DFT results

Within r2SCAN+rVV10, the (0001) surface of ilmenite-type LiAsO3 in R-3 (against: InP) is found to have a semilocal ionisation energy of 6.69 eV and a semilocal electron affinity of 2.10 eV.
Within DFT-r2SCAN, SrPd₂As₂ in P4/mmm, No. 123 is found to have a formation energy of -0.8 eV/atom.
Within DFT-r2SCAN, the (031) surface of Pd6Au3H in Pmmn is found to have a surface energy of 1.2 J/m2.
FeCo₄Al₃ in P4/mmm, No. 123 was studied in DFT-r2SCAN, where its largest atomic moment equals 3.02 μB, its magnetisation equals 0.00 T, its size of the spin polarisation at Fermi level equals 0.00 % and its lead of parallel spins over the best other order equals -12 meV per magnetic atom.
the (321) Mn₃Os₄Si surface in Im3̄m, No. 229 was studied in DFT-r2SCAN, where its surface energy equals 3.0 J/m2.
the (202̄1) Mo₂Ga₂C surface in P6₃/mmc, No. 194 was studied in DFT-r2SCAN, where its surface energy equals 1.7 J/m2.
V₂SiO₄ in Pmma, No. 51 was studied in DFT-r2SCAN, where its density equals 4.55 g/cm³ and its cohesive energy equals 6.19 eV/atom.
Li2BaTa2O7 in I4/mmm was studied in DFT-r2SCAN, where its magnetic moment equals 0.0 μB/atom.
Co₃Zn₂ in P4₁2₁2, No. 92 was studied in DFT-r2SCAN, where its density equals 8.52 g/cm³, its cohesive energy equals 3.42 eV/atom and its states at Fermi level equals 0.44 per eV per atom.
Within DFT-HSE06, post-perovskite Fe₂O₃ is found to have a calculated band gap of 2.4 eV. When Fe2O3 (α, R-3c) is measured, the band gap is 2.2 eV (pure).
Within revTPSS, Nb₅Re₃ in Im3̄m, No. 229 is found to have a formation energy of -0.3 eV/atom.
Within DFT-PBEsol, Hf₂Zr₂C₃Bi₂ in P3̄m1, No. 164 is found to have a shear modulus of 33 GPa and a Young's modulus of 87 GPa.